Within PBEsol, the (112) surface of KHf2N3 [I4/mmm] is found to have a specific surface energy of 1.6 J/m². Within r²SCAN, the (114) surface of Ti-V-Ru compound TiV$_2$Ru$_2$ [I4/mmm] is found to have a vacuum work function of 4.0 eV. The (010) surface of Cr2Mn2SiB4 [Immm] was studied in r²SCAN, where its specific surface energy equals 1.9 J/m². Within r²SCAN, the (100) surface of Cd$_3$Na$_{14}$Sb$_4$O$_{20}$ [P$\bar{1}$] (alternative slab cut) is found to have a specific surface energy of 0.9 J/m². Within r²SCAN, TiGeO$_4$ [Cmmm] is found to have an E$_{form}$ of -2.5 eV atom⁻¹. Within r²SCAN, the (01$\bar{1}$5) surface of hafnium carbide Hf$_8$C$_5$ [R$\bar{3}$m] is found to have a specific surface energy of 2.5 J/m². the La-Mg compound La$_7$Mg [Fm$\bar{3}$m] was studied in r²SCAN, where its E$_{form}$ equals 0.0 eV atom⁻¹. The (91$\bar{1}$) surface of calcium magnesium fluoride Ca$_3$Mg$_5$F$_{16}$ [C2/c] was studied in r2SCAN+rVV10, where its specific surface energy equals 0.8 J/m². Within r²SCAN, the (331) surface of Li2HfAl [F-43m] is found to have a specific surface energy of 1.2 J/m². Within r²SCAN, BeCo$_4$GeB$_2$ [I4/mcm] (remark: the magnetic order is undecided) is found to have a net magnetization of 0.0 μB/atom. B$_{11}$C$_{12}$N$_9$ [Fmm2] was studied in HSE06, where its calculated bandgap equals 1.4 eV. Within r2SCAN+rVV10, the cesium calcium cadmium chloride Cs$_2$CaCdCl$_6$ [Fm$\bar{3}$m] is found to have a STH binding energy of 0.80 eV and a single-particle level of the hole polaron measured from the VBM of 2.52 eV. Within r2SCAN+U, scaled to measurement, Hg$_2$Mg$_{10}$B$_{18}$O$_{39}$ [Cm] is found to have a r²SCAN+U emission energy E$_{em}$ of Mn²⁺ of 2.33 eV. Within HSE06+D3, BaCaCuGaO3Se [P4/nmm] is found to have an E$_{form}$ of -2.2 eV atom⁻¹. Within r²SCAN, Ca$_2$SrSbI$_3$ [P4/mmm] is found to have a K$_0$ of 28 GPa. Within r²SCAN, Na$_2$Si$_6$O$_{13}$ [Aea2] is found to have a net magnetization of 0.0 μB/atom.